First-principles data

| formula | symmetry | case | method | largest Cr–ligand distance in the first coordination shell [Å] | strain perpendicular to the (001) plane [%] |
|---|---|---|---|---|---|
| CrTiCN | Cm | +3.6% biaxial strain in the (001) plane | PBEsol | 2.134 | -2.023 |
| Mo5Cr2 | Fmmm | +2% biaxial strain in the (001) plane | PBEsol | 3.134 | -1.978 |
| chromium(II) bromide | P-1 | -1% biaxial strain in the (001) plane | PBE+D3(BJ) | 2.520 | 0.765 |
| VCrH | Cm | +4.5% biaxial strain in the (001) plane | PBE | 1.746 | -3.915 |